{"compound": "amorphous-phase SnO2", "system": "reaction Sn-O + HBr → Sn-Br + H-O of one molecule with one Sn-O bond, before the molecule approaches the Sn of one SnO5 unit, at a typical 2.06 Å bond whose leaving O is shared by 3 Sn at 119° and 131° to it", "method": "r2SCAN+rVV10", "remark": "a learned potential made the glass", "net charge on the attacked Sn by Bader partitioning [e]": 2.54, "atoms-in-molecules (AIM) net charge of the leaving oxygen [e]": -1.30}